## clean (110) surface of RuAl, surface Ru atom (bonded to 6 Al and 4 Ru, and to N of the adsorbate; 0.2 Å above the adsorbate-free surface's top heavy atom) beside intact adsorbed HNEtMe, coverage 1.00 per nm²
PBEsol ΔSCF on r2SCAN+rVV10 geometries results
remark: its lab check passed, but had no case like this; its calibration, in a metal, may not carry over
Ru 3d5/2 BE (vs. E_F, one-point calibration to experiment): 278.88 eV

## clean (0001) surface of ruthenium, surface Ru atom (bonded to H and 9 Ru; level with the adsorbate-free surface's top heavy atom; one of 2 alike) beside intact adsorbed Mo(NMe2)4, coverage 0.99 per nm²
PBEsol ΔSCF on r2SCAN+rVV10 geometries results
remark: its lab check passed, but had no case like this
Ru 3d5/2 BE (vs. E_F, one-point calibration to experiment): 279.69 eV
Ru 3d5/2 BE shift from the substrate signal: -0.30 eV